DFT results

Hg4SSe3 (Pm); PBEsol; bulk modulus: 53 GPa
SrCa3O8 (strontium calcium oxide) (P2); SevenNet-0 (machine-learned potential); bulk modulus: 86 GPa
GaSBr (C2/m); PET-OMat-S+D3(BJ) (machine-learned potential); bulk modulus: 17 GPa
Nb4TiMo (P-3m1); MACE-MPA-0 (machine-learned potential); bulk modulus: 170 GPa